Calculated properties

compound; symmetry; system; functional; result
zirconium aluminum phosphide (Zr6Al2P); P31m; neutral Al-on-P antisite defect, supercell size: 54 atoms; DFT (LDA); density of states within about 0.4 eV of the Fermi level 1.080 states/eV per atom
Al2Zr2TeSe; P4mm; -; SCAN+rVV10; density of states within about 0.4 eV of the Fermi level 0.641 states/eV per atom
Ru3PtPd2Si3; Pm; Ag substituting for Pt, 1 in 4; DFT (PBEsol); density of states within about 0.4 eV of the Fermi level 0.706 states/eV per atom
cobalt nickel copper silicide (CoNiCuSi); F-43m; neutral Ni-on-Cu antisite defect, supercell size: 32 atoms; DFT (PBEsol); "density of states within about 0.4 eV of the Fermi level 0.670 states/eV per atom; largest spin moment on one atom 0.000 μB"
yttrium iridium aluminum silicide (YIrAl4Si2); P4/mmm; Ag atom occupying an Ir lattice site, 1/4 substitution; hybrid DFT (HSE06); density of states within about 0.4 eV of the Fermi level 0.256 states/eV per atom
Hf3Zr3TiN7; I4mm; -; r2SCAN+SOC; density of states within about 0.4 eV of the Fermi level 0.336 states/eV per atom
TiPtNiZn; I-4m2; Ta substituting for Ti, 1 in 8; r2SCAN+SOC; density of states within about 0.4 eV of the Fermi level 0.666 states/eV per atom
tantalum ruthenium silicide (TaRuSi); P21/m; neutral Ru-on-Si antisite defect (next to 3 Ru and 6 Ta), supercell size: 36 atoms; optPBE-vdW; density of states within about 0.4 eV of the Fermi level 0.648 states/eV per atom